Task: estimate the DFT-r2SCAN result for CrMnZn [Imm2, #44].
Answer: computed band gap 0.00 eV

Task: estimate the r²SCAN+rVV10 result for RbHgPuS3 [Cmcm].
Answer: magnetisation 0.36 T